First-principles data

crystal & space group & case & functional & substitution energy E_sub [eV] \\
\hline
BaIrNiSi2 & I-4m2, tetragonal & Ag at the Ir position (AgIr), 1 out of 5 & PBEsol & 1.92 \\